Computed values

compound & system & method & remark & Ce incorporation energy per Ce (fluorite CeO2 in, monoclinic HfO2 out) [eV per Ce] & magnitude of the change in the vacuum-level step ΔE_vac due to doping [eV] \\
\hline
free-standing (100) slab of polar orthorhombic (Pca21) HfO2 with 6 cation layers & polar along c, bare 1×2 cell, Ce-doped (1 Ce for Hf per 51 Å² cell), dopants in the innermost layers & r²SCAN+rVV10 & not checked against measurements & 0.680 & 0.10 \\